r2SCAN+rVV10 gives the reaction Al-N + NH3 → Al-NH2 + H-N of one molecule with one Al-N bond in amorphous-phase AlN (at one 1.86 Å bond picked for a low transition state, with the attacked Al bonded to 4 N, and the leaving N to 4 Al at angles of 86°, 107° and 162° to the bond, in the product) (remark: a learned potential made the glass; other bonds change too; the attacked bond doesn't fully break) a distance from the attacked Al to the leaving N of 2.02 Å, a distance from the attacked Al to the molecule's N of 2.04 Å, a distance from the molecule's N to the transferred H of 2.10 Å and a distance from the leaving N to the transferred H of 1.04 Å.
r2SCAN+rVV10 predicts that the reaction Al-N + H2O → Al-OH + H-N of one molecule with one Al-N bond in amorphous-phase Al$_3$O$_3$N (at one 1.82 Å bond picked as typical, with the attacked Al bonded to 2 O and 2 N, and the leaving N to 4 Al at angles of 106°, 115° and 127° to the bond, with the molecule beside it, before it reacts) (remark: a learned potential made the glass; other bonds change too) has a distance from the attacked Al to the leaving N of 1.80 Å, a distance from the attacked Al to the molecule's O of 3.39 Å, a distance from the molecule's O to the transferred H of 1.02 Å and a distance from the leaving N to the transferred H of 3.28 Å.